First-principles data

Compound & Space group & Method & Result \\
\hline
BaAg2SnSe3S & P1 & r2SCAN+rVV10 shifted to the HSE06 gap & refractive index in the long-wavelength limit 2.61; electronic dielectric constant 6.80; index of refraction at 589 nm 2.91; long-wavelength birefringence 0.197; refractive-index anisotropy at 589 nm 0.307; direct absorption edge (α = 1 μm⁻¹) 2.21 eV \\
FeKF4 & Pnma & r2SCAN+U shifted to the HSE06 gap & refractive index in the long-wavelength limit 1.49; electronic dielectric constant 2.21; index of refraction at 589 nm 1.50; long-wavelength birefringence 0.029; refractive-index anisotropy at 589 nm 0.031; νd 41 \\
Ca2Cu3ZnSn4 & P-4m2 & r²SCAN & average QTAIM charge of Ca 1.42 e; average QTAIM charge of Cu -0.43 e; average QTAIM charge of Zn -0.05 e; average QTAIM charge of Sn -0.37 e \\
Nb5InCa10O24 & P1 & r²SCAN & n(O 2p) per atom summed over filled states 5.1; occupied O 2p band centre relative to the VBM -1.81 eV \\